First-principles data

When a neutral B interstitial in Rh (space group Fm-3m) (27-atom cell) is calculated with r²SCAN, the maximum atomic displacement in the host lattice is 0.123 angstrom. We ran GGA-PBEsol on a neutral Ga vacancy (site 3 of 5) in Ga5Al3As8 (space group P3m1) (48-atom cell) (remark: doubtful: the moment doesn't fit the electron count, so bands are partly filled on this k-mesh) and found that its total spin moment m_s of the cell is 0.556 μB and its largest single-site spin moment (m_max) is 0.066 μB. We ran GGA-PBE on SiSn(112̄0) surface (space group P6₃/mmc) (film thickness 7.6 Å) and found that its average DOS within approximately ±0.2 eV of the Fermi level is 0.527 states/eV per atom. We ran GGA-PBE on a (110) slab of BaMg₂N₂ (barium magnesium nitride) (space group P2/m) (film thickness 8.0 Å) (remark: doubtful: the cells may differ in a second way, such as a distortion that only some of them made, so their differences needn't come from the stated change) and found that its workfunction is 2.7 eV. We ran GGA-PBEsol on substitutional Cu (Cu_Au) in gold (site fraction 1/27) and found that its a-axis lattice constant is 4.066 angstrom, its ⟨d_NN⟩ (dopant site, 12-fold coordination) is 2.835 angstrom and its per-atom volume change ΔV/V_0 is -1.022 %. When a neutral Ge-on-Si antisite (Ge_Si) (site 4 of 5) in GeSi₅N₈ (space group Pm) (28-atom supercell, elemental reference states) is calculated with vdW-DF-cx (remark: doubtful: it includes the strain energy of another functional's geometry), the formation energy is 2.9 eV. When Pb₃SnO₄ (lead tin oxide) (space group Pm) is calculated with HSE, the calculated E_g is 2.4 eV. In the lab, CuAl2 (θ, I4/mcm) shows a formation enthalpy of -40.2 kJ/mol. When fluorite-type CuAl₂ (space group Fm3̄m) is calculated with GGA-PBEsol, the formation energy is -0.2 eV per atom. We ran revPBE on a 2D slab of MoSSe (space group P3̄m1) (4L) and found that its E_vac − E_CBM is 4.5 eV. We ran optB86b-vdW on a Bi substitutional on Ge (Bi_Ge) (next to 1 C) in Ge₃Si₂C (space group Cm) (site fraction 1/18) and found that its average DOS within approximately ±0.4 eV of the Fermi level is 0.139 states/eV per atom. We ran LDA on a thin (001)-oriented layer of niobium (t ≈ 12 Å, outermost Nb atoms replaced with Mo) and found that its average DOS within approximately ±0.2 eV of the Fermi level is 1.518 states/eV per atom and its largest single-site spin moment (m_max) is 0.000 μB. We ran GGA-PBE on L12 PtFe₃(111) surface (space group Pm3̄m) (film thickness 8.5 Å) and found that its net magnetic moment μ is 2.2 μB/atom. We ran GGA-PBE on B₂NP(112̄0) surface (space group R3m) (film thickness 8.7 Å) and found that its nearest-neighbor distance averaged over all atoms is 1.637 angstrom, its geometric slab thickness excluding atomic radii is 8.145 angstrom and its smallest interatomic separation is 1.487 angstrom. We ran revPBE on a thin (010)-oriented layer of zirconia (t ≈ 8 Å, outermost Zr atoms replaced with Sn) and found that its calculated lowest direct bandgap is 1.821 eV. We ran GGA-PBEsol on a (100) slab of PtNiSi₂ (platinum nickel silicide) (space group Pmn2₁) (film thickness 7.0 Å) and found that its nearest-neighbor distance averaged over all atoms is 2.302 angstrom, its geometric slab thickness excluding atomic radii is 5.276 angstrom and its smallest interatomic separation is 2.228 angstrom. When vacancy-ordered double perovskite cesium tellurium chloride (space group Fm3̄m) is calculated with r²SCAN (remark: doubtful: it includes the strain energy of another functional's geometry), the formation energy is -1.5 eV per atom. When C substituting for B in TiCrB4 (space group P6/mmm) (25% C) is calculated with r²SCAN, the average DOS within approximately ±0.4 eV of the Fermi level is 0.300 states/eV per atom, the spin polarisation of the electronic states near the Fermi level is 43.73 %, the total spin moment m_s of the cell is 2.899 μB and the largest single-site spin moment (m_max) is 2.858 μB. We ran r²SCAN on a (100) slab of BaPtSi₃ (barium platinum silicide) (space group I4mm) (film thickness 8.8 Å) (remark: doubtful) and found that its average DOS within approximately ±0.2 eV of the Fermi level is 0.359 states/eV per atom. When ferroelectric sodium nitrite(110) surface (film thickness 14.8 Å) is calculated with HSE06@PBE, the E_vac − E_CBM is 2.6 eV. Experiment gives Fe (Im-3m) a bulk modulus of 167 GPa (298 K). When iron (space group Fm3̄m) is calculated with GGA-PBEsol (remark: doubtful), the bulk modulus K is 320 GPa. As measured, FeNi (P4/mmm) has a = 2.533, c = 3.582 Å (tetrataenite, X-ray diffraction). As measured, FeNi (tetrataenite, P4/mmm) has a density of 8.28 g/cm³. We ran GGA-PBEsol on L10 FeNi (space group P4/mmm) and found that its a-axis lattice constant is 2.474 angstrom, its unit-cell parameter c is 3.525 angstrom, its mass density is 8.817 g/cm^3, its nearest-neighbor distance averaged over all atoms is 2.474 angstrom and its smallest interatomic separation is 2.474 angstrom. We ran MACE-MPA-0 (machine-learned potential) on Ca substituting for Ag in SrAg2ZrTe4 (space group Cmm2) (1 in 8) and found that its substitution energy E_sub is -2.9 eV. When TiTaSi₄ (titanium tantalum silicide) (space group C2/m) is calculated with r²SCAN, the Ti–neighbour distance averaged over the 10 closest atoms is 2.667 angstrom. When rock-salt barium oxide(110) surface (film thickness 7.8 Å) is calculated with rigid-ion Morse (force field), the specific surface energy is 1.0 J m⁻².